{"formula": "monoclinic hafnium oxide", "sg": "#14", "case": "La_Hf-Nb_Hf associate, lowest-energy structure taken separately for each charge", "xc": "r2SCAN", "remark": "not checked against measurements", "defect relaxation volume in charge state +1 at EF = E_VBM [Å^3]": 10.3, "relaxation volume ΔV_rel of the +1 charge state, Fermi energy at the conduction band edge [Å^3]": 11.2}
{"formula": "a-InGaZnO (In:Ga:Zn = 3:2:1)", "case": "O atom (bonded to 2 In and 2 Ga; to 2 In and 1 Ga without the defect; 3.15 Å from the defect) at an O vacancy holding one H (charge -1; as H on metal; the missing O was bonded to 2 In, 1 Ga and 1 Zn; nearest metals Ga at 2.1 Å, In at 2.1 Å, Zn at 2.5 Å, In at 2.5 Å and In at 3.6 Å)", "xc": "r2SCAN", "remark": "not checked against measurements; a learned potential made the glass; metals trap two of the electrons, and in HSE06 such forms are almost never as stable as charge +1; includes a lasting rearrangement of the glass; without the cell's charged background, about 0.2 eV higher per unit of positive charge; with the core hole its sign may differ", "O 1s binding energy shift in the initial-state approximation, relative to the O mean in the pristine film [eV]": -0.14, "O 1s binding energy shift in the initial-state approximation, relative to the same atom without the defect [eV]": 0.20}